Calculated properties

DFT-r2SCAN predicts that trigonal tellurium in P3$_{1}$21 ((0001) plane strained biaxially by -0.5%) has a hole mass (harmonic mean over directions) of 0.217 m_e. Experiment gives unstrained Te (P3121) a hole mass of 0.19 m_e.
DFT-PBEsol predicts that Ni3Co4 in I4/mmm has a theoretical band gap of 0.00 eV.
DFT-PBEsol predicts that Al6P2AsSb3 in Pmm2 has a bulk modulus of 66 GPa.
DFT-PBEsol gives ordered Sn$_{0.5}$Si$_{0.5}$O$_{2}$ in F-43m (using the GeSiO$_{4}$ cell parameters) a mean distance from the Sn site to its 4 nearest neighbours of 1.803 Å.
MACE-MPA-0 (machine-learned potential) predicts that WTiS$_{3}$Te in P3m1 (remark: doubtful: it includes the strain energy of another functional's geometry) has a formation energy of -0.70 eV/atom.
DFT-PBEsol gives yttrium gallium aluminum oxide (YGaAl2O6) in Pm (in the InGaAl2O6 lattice) a mean distance to the nearest neighbour of 1.866 Å and a mean distance from the Y site to its first shell of neighbours of 2.130 Å.
PET-OMat-S (machine-learned potential) gives ordered Hf$_{0.5}$Zr$_{0.5}$O$_{2}$ in I4$_{1}$/a (ε_[001] = -1.2%, uniaxial) an energy relative to the unstrained cell of 1.324 meV/atom and a uniaxial stress, positive in tension of -3.196 GPa.
PET-OMat-S+D3(BJ) (machine-learned potential) predicts that ordered Cd$_{0.5}$Hg$_{0.5}$Te in P3m1 has a lowest optical phonon at the zone centre (negative if imaginary) of 21.32 cm⁻¹.
DFT-PBE gives vanadium(II) oxide in I4/mmm a density of states within about 0.4 eV of the Fermi level of 0.571 states/eV per atom and a largest spin moment on one atom of 1.749 μB.
DFT-PBEsol predicts that wurtzite GaSb in P63mc (at 2 GPa) has a change in volume of -3.541 %.
DFT-PBEsol gives Rb4GaNbF12 in P-3m1 a formation energy of -2.96 eV/atom.
DFT-PBEsol predicts that a 2D form of Al$_{4}$TeSe$_{2}$S (in-plane uniaxial ε = +4%, ⊥ shortest lattice translation, other dimensions kept constant) (remark: without LO-TO splitting) has a highest zone-center phonon of 447 cm-1.